formula, space group, functional, E_vac − E_F [eV]
Ir2 Mo1 Pt6 (2-1-11) surface, "P-31m, trigonal", r2SCAN meta-GGA, 5.46